Simulation summary

[DFT (r2SCAN)] NiFe2 (P-3m1, trigonal) (remark: doubtful: it includes the strain energy of another functional's geometry): relative energy E_rel (reference: Cmme structure) = 28.44 meV per atom